When a random distribution of Ni on the Ti sublattice of titanium disilicide (Fddd) (2.9 defects per 100 lattice sites, i.e. 9% of the Ti sublattice) is calculated with r²SCAN on PBEsol geometries, the rough share of the projected density of states at the Fermi level (on Ti) is 73 %, the rough share of the projected density of states at the Fermi level (on Si) is 19 % and the rough share of the projected density of states at the Fermi level (on Ni) is 8 %.
We ran r²SCAN on PBEsol geometries on chemical (antisite) disorder in Al₂La (Fd3̄m) (long-range order parameter S = 0.76, with 1 fully ordered and 0 fully disordered) (remark: from only two cells; the lattice partly rebuilt itself on relaxing) and found that its rough share of the projected density of states at the Fermi level (on La) is 76 % and its rough share of the projected density of states at the Fermi level (on Al) is 24 %.